Within HSE06, Hg$_3$Mg$_2$CaO$_6$ (No. 12) is found to have a theoretical E$_{gap}$ of 3.48 eV.
A sheet of Mo4ReS8Se2 (Cm) (2 layers) was studied in HSE06+D3(BJ), where its theoretical E$_{gap}$ equals 0.00 eV.
Within HSE06, the (110) surface of CuY$_3$O$_6$ (No. 2) (t$_{film}$ = 5.8 Å) is found to have a theoretical E$_{gap}$ of 2.51 eV.
Within WC, Rb$_2$TeAt$_6$ (No. 87) is found to have a theoretical E$_{gap}$ of 1.16 eV.
Within GGA-PBEsol, the (101) surface of Ruddlesden-Popper Fe$_2$Sr$_3$O$_6$ (t$_{film}$ = 3.7 Å) (remark: not the ground state) is found to have a theoretical E$_{gap}$ of 0.64 eV.
The (100) surface of SnPdRh$_2$ (No. 139) (t$_{film}$ = 8.1 Å) was studied in GGA-PBEsol, where its theoretical E$_{gap}$ equals 0.00 eV.
The (110) surface of ZrTiCrN$_3$ (No. 107) (t$_{film}$ = 8.7 Å) was studied in r²SCAN, where its theoretical E$_{gap}$ equals 0.00 eV.
Within HSE06, a (100) thin film of Ga$_3$ZnY (roughly 8 angstroms thick) is found to have a theoretical E$_{gap}$ of 0.00 eV.
Within BEEF-vdW, V$_2$Zn$_3$MgO$_8$ (No. 166) is found to have a theoretical E$_{gap}$ of 0.00 eV.
Within HSE06, the (100) surface of Zr$_2$N$_2$O (No. 12) (t$_{film}$ = 15.6 Å) is found to have a theoretical E$_{gap}$ of 2.16 eV.
The (010) surface of In$_2$SrBa$_2$As$_4$ (No. 12) (t$_{film}$ = 4.3 Å) was studied in HSE06, where its theoretical E$_{gap}$ equals 0.39 eV.
Within LDA, PdCsC$_2$N$_2$Br (No. 139) is found to have a theoretical E$_{gap}$ of 0.97 eV.